First-principles data

Calculations on a (001) slab of Ag2Al2Cu (about 9 Å thick ({110} on the underlying tetragonal axes), with Pt for the outermost Ag) with optB88-vdW yield a density of states within about 0.2 eV of the Fermi level of 0.425 states/eV per atom.